Computed values

PBEsol+DMFT run on tetragonal Mn₂Pd₃ intermetallic [#139], (101) surface, 9.0 Å thick film (remark: not the ground state) finished: largest local d moment surviving at long times in the paramagnet = 4.220 Bohr magnetons, largest equal-time local magnetic moment of any d shell = 4.274 Bohr magnetons
rVV10 run on monoclinic tin platinum sulfide (SnPt₃S₈) [#10] (remark: without LO-TO splitting) finished: maximum zone-center phonon frequency (no LO-TO splitting) = 330 cm-1